Q: What does r²SCAN give for cubic NbP (space group F-43m) (remark: doubtful: it includes the strain energy of another functional's geometry)?
A: The formation energy from the elements is -0.15 eV/atom.

Task: estimate the PBE result for orthorhombic Au2AgIn (space group Pmm2).
Answer: formation energy from the elements -0.12 eV/atom

Task: estimate the PET-MAD-S 1.6+D3(BJ) (machine-learned potential) result for tetragonal PbZnSiSe4 (space group I-4).
Answer: formation energy from the elements -0.51 eV/atom

Task: estimate the rev-vdW-DF2 result for rhombohedral ordered Sc2Se0.5Te2.5 (space group R-3m).
Answer: formation energy from the elements -1.28 eV/atom

Task: estimate the SevenNet-0 (machine-learned potential) result for trigonal ordered Ta0.5Nb0.5P (space group P3m1) (remark: doubtful: it relaxed to a cell whose proportions differ from the given one's by over 8%).
Answer: formation energy from the elements -0.30 eV/atom

Q: What does revPBE give for AgTiS2 (space group R3m)?
A: The formation energy from the elements is -0.76 eV/atom.

Task: estimate the PBEsol result for tetragonal ordered Hf0.5Zr0.5Se2 (space group P-4m2).
Answer: formation energy from the elements -1.07 eV/atom

Task: estimate the r2SCAN+SOC result for orthorhombic PtCu5Al6 (space group Pmmm) (remark: doubtful: it includes the strain energy of another functional's geometry).
Answer: formation energy from the elements -0.34 eV/atom

Task: estimate the PBE result for zinc-blende GaP (space group F-43m).
Answer: formation energy from the elements -0.43 eV/atom
In the lab, it shows a formation enthalpy of -24 kcal/mol (298 K).

Q: What does r²SCAN give for hexagonal Hf2Al3C4 (space group P6_3/mmc)?
A: The formation energy from the elements is -0.67 eV/atom.

Q: What does rev-vdW-DF2 give for rhombohedral Ge2SiN4 (space group R3m) (remark: doubtful: it includes the strain energy of another functional's geometry)?
A: The formation energy from the elements is -0.39 eV/atom.

Q: What does PBE give for WReO6 (space group P4/mmm) (remark: doubtful)?
A: The formation energy from the elements is -1.87 eV/atom.

Q: What does PBEsol give for HfSiC2 (space group P-4m2)?
A: The formation energy from the elements is 0.02 eV/atom.

Task: estimate the rSCAN result for trigonal KMgBiH6 (space group P3m1) (remark: doubtful: it includes the strain energy of another functional's geometry).
Answer: formation energy from the elements 0.09 eV/atom

Task: estimate the PBE+D3(BJ) result for monoclinic In2GaAl2Sb5 (space group Cm) (remark: doubtful: it includes the strain energy of another functional's geometry).
Answer: formation energy from the elements -0.05 eV/atom

Task: estimate the r²SCAN result for rhombohedral LaBiAl2O6 (space group R3) (remark: doubtful: it includes the strain energy of another functional's geometry).
Answer: formation energy from the elements -3.00 eV/atom